BiSbSeTe2 in No. 10, -1.5% uniaxial strain parallel to [010]; HSE06+D3(BJ); computed lowest direct band-gap energy E_dir 0.215 eV; total energy per atom referenced to zero strain 1.404 meV atom⁻¹; uniaxial tensile stress (negative in compression) -1.021 GPa
Al2BaSe2Te2 in No. 66, +2% uniaxial strain parallel to [100]; PBEsol; total energy per atom referenced to zero strain 2.426 meV atom⁻¹; uniaxial tensile stress (negative in compression) 1.247 GPa